{"formula": "AcHg6(100) surface", "sg": "P4/mmm, No. 123", "xc": "r2SCAN meta-GGA", "surface energy [J m⁻²]": 0.45}